At the r²SCAN+U level, a random alloy of GdTi0.625Ga0.375O3 [Pnma] shows a mean nearest-neighbour Ti–O distance of 2.05 Å and a mean nearest-neighbour Ga–O distance of 2.00 Å. According to r²SCAN+rVV10, a randomly substituted solid solution of HgTe0.886S0.114 [F-43m, cubic] has a mean nearest-neighbour Hg–Te distance of 2.82 Å and a mean nearest-neighbour Hg–S distance of 2.59 Å.